crystal	space group	system	theory	remark	result	lab value
Ag3In4 intermetallic	#139	-	PBEsol+SOC	-	density of states within about 0.2 eV of the Fermi level 0.352 states/eV per atom	-
CuGeO2	P4/nmm	-	DFT (LDA)	-	density of states within about 0.2 eV of the Fermi level 0.277 states/eV per atom	-
PbSnPF	#38	P = 2 GPa	DFT (LDA)	-	density of states within about 0.2 eV of the Fermi level 0.255 states/eV per atom; mean Fermi velocity 5.685 10⁵ m/s	-
GeSi2C2Sn	#156	-	DFT-PBEsol	-	density of states within about 0.2 eV of the Fermi level 0.134 states/eV per atom	-
Heusler MnFe2Al	#225	under uniaxial strain of +2.4% in the [110] direction	DFT (LDA)	not the ground state; doubtful	density of states within about 0.2 eV of the Fermi level 0.657 states/eV per atom; spin polarisation near the Fermi level 84.87 %	-
In5Sb4As	#160	under uniaxial strain of -1.5% in the [0001] direction	DFT-PBEsol	-	density of states within about 0.2 eV of the Fermi level 0.037 states/eV per atom; energy relative to the unstrained cell 1.651 meV/atom; uniaxial stress, positive in tension -1.044 GPa	-
L12 FePt3	#221	constrained to the VPt3 lattice	AM05	-	density of states within about 0.2 eV of the Fermi level 1.095 states/eV per atom; mean Fermi velocity 3.169 10⁵ m/s; spin polarisation near the Fermi level -37.85 %; largest spin moment on one atom 3.270 μB	unstrained FePt3 (Pm-3m): ordered moment = 3.3 μB (for Fe)
C54-TiSi2	-	+2% (001) biaxial strain, out-of-plane dimension fixed	BLYP	-	density of states within about 0.2 eV of the Fermi level 0.385 states/eV per atom; energy relative to the unstrained cell 9.123 meV/atom; mean in-plane stress, positive in tension 4.496 GPa	-
CoI2 (cobalt iodide)	-	ultrathin sheet, constrained to the FeI2 lattice	DFT-PBE	-	density of states within about 0.2 eV of the Fermi level 2.026 states/eV per atom; spin polarisation near the Fermi level -80.02 %; largest spin moment on one atom 2.306 μB	-
AlWMoNi intermetallic	#216	-	DFT-PBE	-	density of states within about 0.2 eV of the Fermi level 0.851 states/eV per atom; mean Fermi velocity 3.028 10⁵ m/s	-
hcp Y	P63/mmc	at 6 GPa	DFT (r2SCAN)	-	density of states within about 0.2 eV of the Fermi level 1.725 states/eV per atom	-
AlB2-type YB2	#191	under uniaxial strain of -2% in the [11-20] direction	DFT-PBEsol	-	density of states within about 0.2 eV of the Fermi level 0.340 states/eV per atom; mean Fermi velocity 5.990 10⁵ m/s; energy relative to the unstrained cell 5.728 meV/atom; uniaxial stress, positive in tension -7.601 GPa	-
Ni2Pt2GeSi3	#6	constrained to the Ir2Pt2GeSi3 lattice	rSCAN	-	density of states within about 0.2 eV of the Fermi level 0.290 states/eV per atom	-
HfZrTiTe6	P3m1	-	DFT (r2SCAN)	-	density of states within about 0.2 eV of the Fermi level 0.321 states/eV per atom	-
MnVO3 (manganese vanadium oxide)	#148	P = 1.5 GPa	DFT-PBE	doubtful	density of states within about 0.2 eV of the Fermi level 0.383 states/eV per atom; spin polarisation near the Fermi level -85.17 %	-
BiAlPAs	#25	-	DFT-PBE	doubtful	density of states within about 0.2 eV of the Fermi level 0.185 states/eV per atom	-
orthorhombic Cu2GeSe3	#44	+0.5% biaxial strain parallel to (001)	WC	-	density of states within about 0.2 eV of the Fermi level 0.158 states/eV per atom	-
TaNbAsP	#25	+0.75% biaxial strain parallel to (001)	DFT (r2SCAN)	doubtful	density of states within about 0.2 eV of the Fermi level 0.086 states/eV per atom	-
RuCoNiSi6	I4mm	-	DFT (LDA)	-	density of states within about 0.2 eV of the Fermi level 0.399 states/eV per atom	-
MgAl2 intermetallic	#63	-	DFT (r2SCAN)	-	density of states within about 0.2 eV of the Fermi level 0.382 states/eV per atom	-
HfZrC2	R-3m	-	DFT-PBEsol	-	density of states within about 0.2 eV of the Fermi level 0.151 states/eV per atom; mean Fermi velocity 5.761 10⁵ m/s	-
FeCr2S2Se2	#12	-	revPBE	-	density of states within about 0.2 eV of the Fermi level 0.543 states/eV per atom; spin polarisation near the Fermi level 83.84 %; largest spin moment on one atom 3.090 μB	-
IrMoNi2Si4 (iridium molybdenum nickel silicide)	#6	constrained to the IrCoNi2Si4 lattice	DFT-PBEsol	-	density of states within about 0.2 eV of the Fermi level 0.480 states/eV per atom	-
Sc2ZnPb intermetallic	#123	-	PW91+SOC	-	density of states within about 0.2 eV of the Fermi level 0.657 states/eV per atom; mean Fermi velocity 3.003 10⁵ m/s	-
W3Ti2Si4 (tungsten titanium silicide)	#12	-	DFT-PBEsol	-	density of states within about 0.2 eV of the Fermi level 0.545 states/eV per atom	-
Pt2Mo-type VNi2	Immm	-3% uniaxial strain along [010]	MS2	-	density of states within about 0.2 eV of the Fermi level 0.833 states/eV per atom; mean Fermi velocity 3.401 10⁵ m/s	-
SiGe	#119	-	DFT (LDA)	-	density of states within about 0.2 eV of the Fermi level 0.365 states/eV per atom; mean Fermi velocity 13.13 10⁵ m/s	-
V2SSe3	#156	-2% biaxial strain parallel to (0001)	DFT-PBE	-	density of states within about 0.2 eV of the Fermi level 0.475 states/eV per atom; spin polarisation near the Fermi level -10.52 %; largest spin moment on one atom 0.697 μB	-
Si3C2Ge	#44	-3% biaxial strain parallel to (001)	DFT (LDA)	-	density of states within about 0.2 eV of the Fermi level 0.127 states/eV per atom	-
MnNiTe2 (manganese nickel telluride)	#166	-	DFT-PBEsol	-	density of states within about 0.2 eV of the Fermi level 0.519 states/eV per atom; mean Fermi velocity 4.533 10⁵ m/s; spin polarisation near the Fermi level 14.59 %; largest spin moment on one atom 3.703 μB	-
TiIn intermetallic	#187	-	DFT-PBE	-	density of states within about 0.2 eV of the Fermi level 1.256 states/eV per atom; mean Fermi velocity 2.720 10⁵ m/s; spin polarisation near the Fermi level -36.05 %; largest spin moment on one atom 0.335 μB; energy relative to the CuPt type structure -16.52 meV/atom	-
LaNiO3	R-3c	-	DFT-PBEsol	-	density of states within about 0.2 eV of the Fermi level 0.375 states/eV per atom	-